Task: estimate the PBE result for a (110) slab of NaCl-type barium sulfide (4.4 Å thick film) (remark: doubtful: it includes the strain energy of another functional's geometry).
Answer: specific surface energy 0.54 J/m²

Task: estimate the SevenNet-0 (machine-learned potential) result for monoclinic ScYN2 (space group No. 12).
Answer: min. optical phonon freq. at Γ (imag. as negative) 143.3 cm-1

Task: estimate the SevenNet-l3i5 (machine-learned potential) result for a (11-20) slab of rhombohedral C3Si (space group No. 160) (8.5 Å thick film).
Answer: specific surface energy 0.97 J/m²

Task: estimate the LDA+U result for a copper dopant on a nickel site in rhombohedral nickel oxide (NiO) (space group No. 166) (on 1 of 14 sublattice sites).
Answer: total magnetic moment per cell 1 μB and maximum local spin moment 1.688 μB